DFT results

amorphous Ru₅₀Ti₅₀ with one Ti atom replaced by Mg, mean over sites / r²SCAN (remark: this method missed its lab check; a learned potential made the glass; only 1 site gave a value; sites were chosen for an easy hop of the host's atom) / ΔQ relative to Ti self-diffusion (ΔEm − Eb, vacancy mechanism, Eb > 0 for attraction): -0.63 eV